Calculated properties

Formula, Space group, Case, Theory, Remark, Result
AgAl3Cu2, P-3m1, -, PET-MAD-S 1.6 (machine-learned potential), -, frequency of the lowest Γ-point optical mode (negative values denote imaginary frequencies) 76.91 cm-1
Cd2HgSe4Zn, Cm, +1.6% (001) biaxial strain, HSE06 hybrid DFT, -, frequency of the lowest Γ-point optical mode (negative values denote imaginary frequencies) 31.16 cm-1
NiO6SeSr, P312, -, SG4, -, frequency of the lowest Γ-point optical mode (negative values denote imaginary frequencies) 122.5 cm-1
La3NOS2, C2/m, "[100], [010] shear strain component = +0.75%", GGA-PBEsol, -, "frequency of the lowest Γ-point optical mode (negative values denote imaginary frequencies) 62.80 cm-1; mean clamped-ion dielectric constant 6.352; n_avg (long-wavelength limit, mean over directions) 2.520"
F3I, Cmc21, at a pressure of 4 GPa, rVV10, -, frequency of the lowest Γ-point optical mode (negative values denote imaginary frequencies) 45.31 cm-1
N4Sc3Ti, Cmmm, -, HSE06 hybrid DFT, -, frequency of the lowest Γ-point optical mode (negative values denote imaginary frequencies) 199.4 cm-1
S3Se5, P1, at a pressure of 8 GPa, HSE06+D3, -, frequency of the lowest Γ-point optical mode (negative values denote imaginary frequencies) 43.53 cm-1
Pb6MgSe7, I4/mmm, on the lattice of Pb6CdSe7, GGA-PBEsol, -, frequency of the lowest Γ-point optical mode (negative values denote imaginary frequencies) -84.65 cm-1
H2S3SeY2, Pm, uniaxial [010] strain of +1.5%, r2SCAN+D3(BJ), -, frequency of the lowest Γ-point optical mode (negative values denote imaginary frequencies) 62.93 cm-1
AsIn4N3, Pmm2, -, GGA-PBEsol, -, frequency of the lowest Γ-point optical mode (negative values denote imaginary frequencies) 59.25 cm-1
Al3PdZr2, R-3m, uniaxial [1-100] strain of -1.5%, EAM (force field), doubtful: it relaxed to a cell whose proportions differ from the given one's by over 8%, frequency of the lowest Γ-point optical mode (negative values denote imaginary frequencies) 81.25 cm-1
CuSc2Zr2, I4/mmm, -, MACE-MPA-0 (machine-learned potential), -, frequency of the lowest Γ-point optical mode (negative values denote imaginary frequencies) 75.28 cm-1
ZrSn2Se6, P-3m1, -, HSE06+D3(BJ), -, frequency of the lowest Γ-point optical mode (negative values denote imaginary frequencies) 24.97 cm-1
Ni2Si2Sr, I4/mmm, -2.4% (001) biaxial strain, MACE-MPA-0 (machine-learned potential), -, frequency of the lowest Γ-point optical mode (negative values denote imaginary frequencies) 112.1 cm-1
Cd4MgTe5, I-4m2, -, PET-OMAD-S (machine-learned potential), -, frequency of the lowest Γ-point optical mode (negative values denote imaginary frequencies) 27.43 cm-1
CuNi2Sn, I4/mmm, +1% (001) biaxial strain, PET-MAD-S 1.6 (machine-learned potential), -, frequency of the lowest Γ-point optical mode (negative values denote imaginary frequencies) 141.8 cm-1
RuAu5, Cmmm, -, HSE06 hybrid DFT, doubtful: the cell isn't fully relaxed, frequency of the lowest Γ-point optical mode (negative values denote imaginary frequencies) 64.34 cm-1
Na7O6Ta, R3, -, r2SCAN meta-GGA, -, "frequency of the lowest Γ-point optical mode (negative values denote imaginary frequencies) 74.37 cm-1; mean clamped-ion dielectric constant 3.040; n_avg (long-wavelength limit, mean over directions) 1.744; refractive index difference ne − no -0.023"
Se3Sr4Te, I4/mmm, -, r2SCAN meta-GGA, -, "frequency of the lowest Γ-point optical mode (negative values denote imaginary frequencies) 60.91 cm-1; mean clamped-ion dielectric constant 4.861; n_avg (long-wavelength limit, mean over directions) 2.205; refractive index difference ne − no -0.001"
Ga2MgTe4, I-4, -, PET-OMat-S (machine-learned potential), -, "frequency of the lowest Γ-point optical mode (negative values denote imaginary frequencies) 55.83 cm-1; κl,avg (300 K) 3.253 W m⁻¹ K⁻¹; lattice thermal conductivity κ⊥ (normal to c) at 300 K 2.901 W m⁻¹ K⁻¹; κph ∥ c at 300 K 3.957 W m⁻¹ K⁻¹; directionally averaged lattice thermal conductivity at 300 K without isotope scattering 3.317 W m⁻¹ K⁻¹"
IrRuW2, I4/mmm, -, GGA-PBEsol, -, frequency of the lowest Γ-point optical mode (negative values denote imaginary frequencies) 130.5 cm-1
AcH6Rh, R-3m, "-3% (0001) biaxial strain, out-of-plane dimension fixed", GGA-PBEsol, -, frequency of the lowest Γ-point optical mode (negative values denote imaginary frequencies) 102.2 cm-1
Ga3Al2N3P2, R3m, -, GGA-PBEsol, -, frequency of the lowest Γ-point optical mode (negative values denote imaginary frequencies) 61.40 cm-1
BiK4Na2P, P-6m2, -, PET-OMat-S (machine-learned potential), -, frequency of the lowest Γ-point optical mode (negative values denote imaginary frequencies) 45.80 cm-1
Cd7S4Se3, R3m, -, Stillinger-Weber (force field), -, frequency of the lowest Γ-point optical mode (negative values denote imaginary frequencies) 34.14 cm-1
AlIn2N5Sc2, R3m, -, HSE06 hybrid DFT, -, frequency of the lowest Γ-point optical mode (negative values denote imaginary frequencies) 86.46 cm-1
AgGaMg2S4, I-42m, -, PET-OMat-S (machine-learned potential), -, "frequency of the lowest Γ-point optical mode (negative values denote imaginary frequencies) 56.06 cm-1; κl,avg (300 K) 3.013 W m⁻¹ K⁻¹; lattice thermal conductivity κ⊥ (normal to c) at 300 K 3.138 W m⁻¹ K⁻¹; κph ∥ c at 300 K 2.763 W m⁻¹ K⁻¹; directionally averaged lattice thermal conductivity at 300 K without isotope scattering 3.044 W m⁻¹ K⁻¹"
CuI2Rb3, Immm, +0.5% (001) biaxial strain, SG4, -, frequency of the lowest Γ-point optical mode (negative values denote imaginary frequencies) 34.48 cm-1
L10 AuCu, -, uniaxial [001] strain of -0.8%, PET-OMat-S (machine-learned potential), -, frequency of the lowest Γ-point optical mode (negative values denote imaginary frequencies) 149.5 cm-1
CuRhTi, C2/c, +3% (010) biaxial strain, MACE-MPA-0 (machine-learned potential), -, frequency of the lowest Γ-point optical mode (negative values denote imaginary frequencies) 58.19 cm-1
BaCuIrNi, R3m, -0.8% (0001) biaxial strain, GGA-PBEsol, -, frequency of the lowest Γ-point optical mode (negative values denote imaginary frequencies) 51.40 cm-1
AlCuTe2, Pm, -, rev-vdW-DF2+U, doubtful, frequency of the lowest Γ-point optical mode (negative values denote imaginary frequencies) 31.49 cm-1